Simulation summary

Q: What does RPBE//rev-vdW-DF2 give for the reaction Ru(PhEt)(chd)* → Ru(chd)* + PhEt* on Ru(0001) precovered with 0.6 PhEt per nm² (1.59 nm² cell, PhEt: ethylbenzene, chd: 1,3-cyclohexadiene) (remark: the clean surface's value is doubtful; DFT didn't follow the whole path)?
A: The transition-state energy relative to that on the clean surface, both referenced to the gas phase is 0.03 eV.

Task: estimate the optB88-vdW//rev-vdW-DF2 result for the reaction C2H2* → 2 CH* on Rh(111) precovered with 15.9 Si per nm² (1.01 nm² cell) (remark: the same calculation in rev-vdW-DF2 missed its lab check on clean surfaces' barriers; the clean surface's value is doubtful).
Answer: transition-state energy relative to that on the clean surface, both referenced to the gas phase 1.05 eV

Q: What does r²SCAN+rVV10//rev-vdW-DF2 give for MoCl5* → MoCl4* + Cl* on Mo(110) precovered with 14.3 Zn/nm² (surface cell area 1.12 nm²) (remark: the same calculation in rev-vdW-DF2 missed its lab check on clean surfaces' barriers; the clean surface's value is doubtful)?
A: The transition-state energy relative to that on the clean surface, both referenced to the gas phase is 3.25 eV.

Task: estimate the RPBE//rev-vdW-DF2 result for the reaction Ir(MeCp)(chd)* + O* → Ir(cyclo[CH2CHCHCHCHCH])(MeCp)* + OH* on Ir(111) precovered with 7.4 O per nm² (1.61 nm² cell, chd: 1,3-cyclohexadiene) (remark: the barrier may be too high, as the path starts above the reactants' lowest state; the clean surface's cell may differ in width).
Answer: transition-state energy relative to that on the clean surface, both referenced to the gas phase 0.24 eV

Q: What does RPBE//rev-vdW-DF2 give for the reaction HI* → H* + I* on Si-terminated tetragonal MoSi2(112) precovered with 14.5 O per nm² (1.24 nm² cell) (remark: the layer has a lower arrangement that the search missed; the surface itself rearranges; may include a further rebuilding of the surface; the clean surface's value is doubtful)?
A: The transition-state energy relative to that on the clean surface, both referenced to the gas phase is -0.18 eV.

Task: estimate the RPBE//rev-vdW-DF2 result for the dissociation of adsorbed Al(C2H5)3 into adsorbed Al(C2H5)2 and C2H5 on Al-terminated θ-CuAl2(001) with 4.1 preadsorbed C2H5 per nm² (surface cell area 1.46 nm²) (remark: the layer rearranges into a higher form than its reference, and a lower one may exist; getting through the layer probably has a higher barrier; it binds differently on the clean surface).
Answer: transition-state energy relative to that on the clean surface, both referenced to the gas phase 1.80 eV

Q: What does rev-vdW-DF2 give for the reaction AlH3(N(CH3)3)* → AlH3* + N(CH3)3* on Al/Ni-terminated NiAl(110) precovered with 3.7 (Cp) per nm² (surface cell area 1.64 nm²) (remark: this method missed its lab check on clean surfaces' barriers; only an estimate, as no saddle converged; the clean surface's cell may differ in width; the clean surface's value is doubtful)?
A: The transition-state energy relative to that on the clean surface, both referenced to the gas phase is 0.85 eV.